First-principles data

Compound, Symmetry, Case, Functional, Theoretical band gap [eV]
orthorhombic BaGa2Se4, "Cccm, orthorhombic", (010) plane strained biaxially by +1.5%, DD-r2SCANH, 3.21
rhombohedral Te2Se, "R3m, rhombohedral", (0001) plane strained biaxially by +2.4%, M05-2X, 2.26
orthorhombic silver metasilicate, "P212121, orthorhombic", +1.6% [010] uniaxial strain, DFT-HSE06, 2.11
monoclinic Sb2STe2, "Cm, monoclinic", at p = 6 GPa, rev-vdW-DF2, 0.00